First-principles data

- ZrVMn [Imma]: PBEsol ΔE_f -0.20 eV/atom
- TiHfCo2Si2 [P2_1/m]: PET-OMat-S (machine-learned potential) ΔE_f -0.83 eV/atom
- Li2SbOF5 [P31]: PBE ΔE_f -2.40 eV/atom
- Sr2LaTaO6 [Pmm2]: PBEsol ΔE_f -3.01 eV/atom
- Cd3ZnS4 [P3m1]: PBE ΔE_f -0.65 eV/atom
- AuTeI [P21/c]: PET-OMAD-S (machine-learned potential) (remark: doubtful: it includes the strain energy of another functional's geometry) ΔE_f -0.16 eV/atom
- CsBe3MnF9 [P-6c2]: PBE+U ΔE_f -3.41 eV/atom
- HfZrSi2O8 [I-4]: PBE ΔE_f -3.08 eV/atom